Simulation summary

Crystal & Symmetry & Method & Theoretical band gap [eV] \\
\hline
cesium actinium manganese selenide CsAcMnSe₃ & Cmcm & hybrid DFT (HSE06) & 3.07 \\
lead titanium oxide PbTiO₄ & I4₁md & hybrid DFT (HSE06) & 2.52 \\